Computed values

Task: estimate the MACE-MPA-0+D3(BJ) (machine-learned potential) result for PbSb<sub>2</sub>SnO<sub>6</sub> (space group #146).
Answer: G<sub>H</sub> 10.61 GPa, Young's modulus E in the Hill approximation 28.60 GPa, C<sub>11</sub> 76.95 GPa, C<sub>12</sub> 42.37 GPa, C<sub>13</sub> 10.75 GPa and C<sub>33</sub> 35.89 GPa

Task: estimate the GGA-PBEsol result for MgZr4Cu (space group P4/mmm).
Answer: DOS within ~0.2 eV of E<sub>F</sub> 0.740 states/eV per atom, G<sub>H</sub> 37.35 GPa, Young's modulus E in the Hill approximation 97.44 GPa, C<sub>11</sub> 146.3 GPa, C<sub>12</sub> 31.51 GPa and C<sub>13</sub> 70.33 GPa

Task: estimate the HISS result for V<sub>3</sub>Cr (space group #123).
Answer: calculated VBM–CBM gap 0.0 eV

Task: estimate the PBEsol+D3(BJ) result for InGaSb<sub>2</sub> (space group #25) (remark: doubtful: it includes the strain energy of another functional's geometry).
Answer: formation energy 0.0 eV atom⁻¹

Task: estimate the r2SCAN meta-GGA result for CaYTiPt<sub>2</sub> (space group #119).
Answer: average volume per atom 23 Å³/atom

Task: estimate the GGA-PBEsol result for KScS<sub>2</sub> (space group #166).
Answer: calculated VBM–CBM gap 1.6 eV

Task: estimate the HSE06 hybrid DFT result for CaMnSi<sub>2</sub>O<sub>6</sub> (space group #148).
Answer: formation energy -2.5 eV atom⁻¹
In the lab, CaMnSi2O6 (clinopyroxene, C2/c) shows a formation enthalpy of -2947.2 kJ/mol (298 K).

Task: estimate the GGA-PBEsol result for ZnV2Ga4 (space group I4/mmm).
Answer: DOS within ~0.2 eV of E<sub>F</sub> 0.482 states/eV per atom

Q: What does LDA (VWN) give for CrIr<sub>2</sub>Zn (space group #65)?
A: The DOS within ~0.4 eV of E<sub>F</sub> is 0.738 states/eV per atom.

Task: estimate the GGA-PBEsol result for PdNiCuGa (space group #119).
Answer: electron-phonon resistivity at 300 K 4 uOhm cm

Q: What does GGA-PBEsol give for BaAgAl3 (space group I4mm) (remark: without LO-TO splitting)?
A: The highest phonon wavenumber at q = 0 (without LO–TO splitting) is 286 cm⁻¹.

Task: estimate the SevenNet-0+D3(BJ) (machine-learned potential) result for ZrTeHCl (space group R3m) (remark: without LO-TO splitting).
Answer: highest phonon wavenumber at q = 0 (without LO–TO splitting) 1210 cm⁻¹

Q: What does DFT-LDA give for Te<sub>2</sub>As<sub>2</sub>S (space group #166)?
A: The formation energy is -0.1 eV atom⁻¹.

Task: estimate the GGA-PBEsol result for TaGeSi (space group #43).
Answer: average volume per atom 15 Å³/atom

Q: What does GGA-PBEsol give for LaScTe (space group #129)?
A: The electron-phonon resistivity at 300 K is 36 uOhm cm.

Task: estimate the PET-MAD-S 1.6 (machine-learned potential) result for In<sub>4</sub>Al<sub>2</sub>AsP<sub>5</sub> (space group #156) (remark: without LO-TO splitting).
Answer: highest phonon wavenumber at q = 0 (without LO–TO splitting) 451 cm⁻¹